Computed values

DFT-r2SCAN gives neutral interstitial tin in ordered Sn0.75Ge0.25 in P-4m2, no. 115 (under -1.6% of biaxial strain in the (001) plane, 32-atom cell, Ge-rich) (remark: doubtful: it includes the strain energy of another functional's geometry) an E_form of 2.31 eV.

DFT-r2SCAN predicts that aluminum-site gallium in NaAlSi in P4/nmm, no. 129 (1 in 8) has a ΔE_sub of 0.32 eV.

DFT-PBEsol predicts that substitutional phosphorus in Si in R-3m, no. 166 (under -2.4% of biaxial strain in the (111) plane, 1 in 32) has a lattice parameter a of 3.751 Å, a c of 9.520 Å, a ⟨d⟩ from the doped site to its 4 NNs of 2.308 Å and a volumetric strain based on volume per atom of -0.056 %.

PBE+D3(BJ) predicts that a neutral As vacancy (site 1 of 5) in Ga6PAs5 in P3m1 (36-atom cell, from the pure elements) (remark: doubtful: it includes the strain energy of another functional's geometry) has an E_form of 2.88 eV.